Simulation summary

- Cu2Ta4O11 (C2/c), temperature: 300: r²SCAN+U r2SCAN+U Boltzmann-transport lattice thermal conductivity κ_l along the highest-κ direction at 300 K 2.94 W/(m·K), orientation-averaged κ_ph at 300 K with all elements monoisotopic (Boltzmann transport, r2SCAN with a Hubbard U correction) 2.11 W/(m·K), four-phonon contribution to the total scattering rate of heat-carrying phonons at 300 K (BTE, r2SCAN+U) 17.4 %, MFP above which phonons contribute half of κ_L at 300 K from the Boltzmann transport equation with r²SCAN+U 4.2 nm, a-axis lattice thermal conductivity κ_lat at 300 K (r2SCAN+U, phonon BTE) 1.89 W/(m·K), κ_lat,b (300 K, BTE, r²SCAN+U) 1.55 W/(m·K)
- K2NiO2 (Immm): r²SCAN+U D_calc 3.85 g/cm³, decomposition energy (negative if stable) 29 meV/atom